[r2SCAN+rVV10 on a learned potential's paths] Ba₁₂Pd₅Rh in C2/m, barium diffusion via vacancies, path: the easiest: diffusion barrier = 0.64 eV
[HSE06 hybrid DFT] SiC, Sn migration by the interstitial mechanism, 3C, charge +4 (remark: this method missed its lab check): three-dimensional diffusion barrier = 5.00 eV